transition-state theory on HSE06-D3(BJ)//r2SCAN+rVV10 run on a-HfO2 with an OH site density of 6.7 sites/nm², diethylzinc adsorbed on a full inhibitor layer of (dimethylamino)trimethylsilane (bound by SiMe3(NMe2) + H* → SiC3H9* + C2H7N; 2.5 per nm²), lateral cell area: 1.19 nm² (remark: not checked against measurements; one patch of a glass that a learned potential made; with estimated vibrations) finished: Arrhenius desorption activation energy of the intact molecule at 250 °C = 0.55 eV, log10 k_des (k_des in s⁻¹) for desorption of the intact molecule at 150 °C = 10.4, log10 k_des (k_des in s⁻¹) for desorption of the intact molecule at 250 °C = 11.7, log10 k_des (k_des in s⁻¹) for desorption of the intact molecule at 350 °C = 12.5